DFT results

Within a collision-limit estimate on PBE0-D3(BJ), the gas-phase reaction MoFCl5 → MoCl5 + F (remark: not checked against measurements) is found to have a log10 of an upper bound on the high-pressure rate constant in s⁻¹ (200 °C) of -11.6, a log10 of an upper bound on the high-pressure rate constant in s⁻¹ (300 °C) of -6.5 and a log10 of an upper bound on the high-pressure rate constant in s⁻¹ (400 °C) of -3.0.
the gas-phase reaction IrCp(C2Me2)(CO) → IrCp(C2Me2) + CO (C2Me2: 2-butyne) was studied in a collision-limit estimate on CCSD(T)//PBE0-D3(BJ) (remark: not checked against measurements), where its log10 of an upper bound on the high-pressure rate constant in s⁻¹ (200 °C) equals 7.1, its log10 of an upper bound on the high-pressure rate constant in s⁻¹ (300 °C) equals 9.0 and its log10 of an upper bound on the high-pressure rate constant in s⁻¹ (400 °C) equals 10.3.